Calculated properties

HSE06 on r2SCAN geometries run on amorphous In-Ga-Zn-O (In:Ga:Zn = 2:1:1), O atom (bonded to 2 In and 2 Zn; 3.22 Å from the defect) at interstitial H (charge -1; as H on metal; nearest metals In at 1.8 Å, In at 2.3 Å, Zn at 2.4 Å, Zn at 3.0 Å and Zn at 3.1 Å) (remark: such values missed their lab check; a learned potential made the glass; usually not the lowest form at this charge; the sign means little, as η is near 1) finished: nuclear quadrupole coupling constant C_Q of ¹⁷O = -1.78 MHz
DFT-PBEsol run on monoclinic (P21/c) Hf0.5Zr0.5O2 with Ga on 6.25% of the cation sites and compensating vacancies on 1.56% of the O sites, clamped to the polar phase's (111) plane at +2% biaxial strain, in its own lowest orientation, one quasi-random Hf15Zr15Ga2O63 cell (remark: not checked against measurements) finished: average clamped static dielectric constant = 22.0, static relative permittivity perpendicular to the film plane, strain held fixed, long axis inclined about 55° and twofold axis about 55° to the normal, the normal within the obtuse monoclinic angle = 22.4, tr(ε∞)/3 = 5.24, ε_min^S (static, smallest principal value) = 19.5, intermediate principal value of the clamped static dielectric tensor = 21.4, largest principal static dielectric constant at fixed strain = 25.1